crystal, symmetry, system, theory, result
InGaAl2SbAs3, "Cm, No. 8", -, PET-OMat-S (machine-learned potential), bulk modulus 54 GPa
AlPS3Se, "P1, No. 1", (001) plane strained biaxially by +0.8%, HSE06, calculated smallest direct gap 3.226 eV